Calculated properties

4H-carborundum (P6<sub>3</sub>mc), vacancy–P complex (V<sub>C</sub>–P<sub>Si</sub>), 4H polytype, charge 0, spin 1/2, on the quasi-cubic site of C and the quasi-cubic site of Si, about Cs symmetry, nucleus: C with 4 Si at 1.87 to 1.89 Å, 1.89 Å from the atom with the most spin; HSE06; A<sub>iso</sub>(¹³C) 20.5 MHz; b(¹³C) (where A∥ = a + 2b) 3.82 MHz; spin density integrated over the atom's Voronoi cell 0.041 electrons; spin-up minus spin-down s occupation in the atom's PAW sphere 0.003 electrons; p-orbital spin population in the atom's PAW sphere 0.017 electrons